First-principles data

r2SCAN+rVV10 predicts that GdSbBr6 (C2) has a magnetisation of 0.30 T. r²SCAN gives MnNi2Al3 (P4/mmm) a magnetisation of 0.46 T and a spin polarisation at Fermi level of 1 %.